Computed values

With ωB97X-D3(BJ), we obtain for gaseous Sr(C5Me5)⁻ (singlet, anion of: (pentamethylcyclopentadienyl)strontium) a Hirshfeld charge of the strontium atom of -0.32 e and a Hirshfeld charge on the pentamethylcyclopentadienyl ligand of -0.68 e.
With ωB97X-D3(BJ), we obtain for gaseous Sr(OH)⁻ (singlet, anion of: hydroxostrontium) a Hirshfeld charge of the strontium atom of -0.49 e and a Hirshfeld charge of the hydroxo ligand of -0.51 e.